Simulation summary

When the reaction N2H4* → 2 NH2* on Rh(111) precovered with 2.5 Me-amd per nm² (1.57 nm² cell, Me-amd: N,N'-dimethylacetamidinate) is calculated with RPBE//rev-vdW-DF2 (remark: the clean surface's cell may differ in width), the transition-state destabilization relative to the clean surface, both energies referenced to the gas (positive = less stable) is 0.93 eV.
When gaseous CoCl2(OH) (name: dichloro(hydroxo)cobalt) is calculated with G0W0@ωB97X-D3(BJ)//ωB97X-D3(BJ) (remark: not checked against measurements), the ionization energy of occupied level 13, counted from the highest, degenerate levels grouped is 13.6 eV, the ionization energy of occupied level 14, counted from the highest, degenerate levels grouped is 13.9 eV, the ionization energy of occupied level 15, counted from the highest, degenerate levels grouped is 14.0 eV, the ionization energy of occupied level 16, counted from the highest, degenerate levels grouped is 15.2 eV, the ionization energy of occupied level 17, counted from the highest, degenerate levels grouped is 16.2 eV and the ionization energy of occupied level 18, counted from the highest, degenerate levels grouped is 16.3 eV.